Calculated properties

At the optB86b-vdW on r²SCAN geometries level, vacancy-mediated migration of magnesium in NbSi₂ in P6₂22 (substitutional on the Si site, paired with V_Si) (remark: the same calculation in r2SCAN missed its lab check) shows an activation energy of diffusion at a fixed vacancy concentration of 0.73 eV.
According to optB86b-vdW on r²SCAN geometries, vacancy-mediated migration of palladium in Ru₂Al₃ in I4/mmm (substitutional on the Ru site, paired with V_Ru) (remark: the same calculation in r2SCAN missed its lab check; an upper bound) has an activation energy of diffusion at a fixed vacancy concentration of 3.02 eV.
According to RPBE on r²SCAN geometries, vacancy-mediated migration of bismuth in Mo₃Al in Pm3̄n (substitutional on the Mo site, paired with V_Mo) (remark: the same calculation in r2SCAN missed its lab check; an upper bound) has an activation energy of diffusion at a fixed vacancy concentration of 1.91 eV.
According to optB86b-vdW on r²SCAN geometries, Ni migration by the vacancy mechanism in TaN in P-62m (on Ta's site, paired with a vacancy of Ta) (remark: the same calculation in r2SCAN missed its lab check; may not be converged with the cell's size) has an activation energy of diffusion at a fixed vacancy concentration of 3.36 eV.
According to DFT-r2SCAN, vacancy-mediated migration of antimony in ZrN in Fm3̄m (substitutional on the N site, paired with V_N) (remark: this method missed its lab check) has an activation energy of diffusion at a fixed vacancy concentration of 2.91 eV.
At the RPBE on r²SCAN geometries level, Rh migration by the vacancy mechanism in VN in P-6m2 (on V's site, paired with a vacancy of V) (remark: the same calculation in r2SCAN missed its lab check) shows an activation energy of diffusion at a fixed vacancy concentration of 2.12 eV.
At the PBEsol on r²SCAN geometries level, Y migration by the vacancy mechanism in Ti2AlN in P63/mmc (on Al's site, paired with a vacancy of Al) (remark: the same calculation in r2SCAN missed its lab check; an upper bound) shows an activation energy of diffusion at a fixed vacancy concentration of 0.41 eV.
At the RPBE on r²SCAN geometries level, vacancy-mediated migration of potassium in OsAl in Pm3̄m (substitutional on the Al site, paired with V_Al) (remark: the same calculation in r2SCAN missed its lab check) shows an activation energy of diffusion at a fixed vacancy concentration of 1.87 eV.
According to RPBE on r²SCAN geometries, Ir migration by the vacancy mechanism in TiSi2 in Cmcm (on Si's site, paired with a vacancy of Si, axes a < c < b) (remark: the same calculation in r2SCAN missed its lab check) has an activation energy of diffusion at a fixed vacancy concentration of 1.38 eV.
According to RPBE on r²SCAN geometries, vacancy-mediated migration of cobalt in RuSi in Pm3̄m (substitutional on the Ru site, paired with V_Ru) (remark: the same calculation in r2SCAN missed its lab check; an upper bound) has an activation energy of diffusion at a fixed vacancy concentration of 3.28 eV.
At the DFT-r2SCAN level, vacancy-mediated migration of zirconium in RhSi in Pnma (substitutional on the Rh site, paired with a Rh vacancy, b < a < c setting) (remark: this method missed its lab check; may not be converged with the cell's size; an upper bound) shows an activation energy of diffusion at a fixed vacancy concentration of 2.28 eV.